Task: estimate the r2SCAN+D4 result for cinnabar-type HgTe (species: Pt, start: crystal).
Answer: first-stage gravimetric Pt uptake capacity 49.5 %